harmonic transition-state theory on rev-vdW-DF2 run on decomposition of surface-bound RhCl(CO)2 to surface-bound Rh(CO)2 and Cl on Rh(111) with 5.0 coadsorbed C2H5 per nm², surface cell area 1.01 nm² (remark: this method missed its lab check on clean surfaces' barriers; may be too fast, as any rise to the separated fragments isn't counted) finished: log10 of the reaction probability per collision from the gas (300 °C, if the layer doesn't block it) = 0.0
PBEsol on r²SCAN geometries run on cubic niobium(IV) carbide in Fm-3m, vacancy-mediated Ge diffusion, substitutional on the Nb site, paired with V_Nb (remark: not checked against measurements; the ideal crystal is unstable in this method; activation energies built on it missed their lab check) finished: migration barrier (in all three dimensions) = 4.44 eV, top of the highest hop in which the guest moves (above the lowest guest-vacancy pair) = 1.37 eV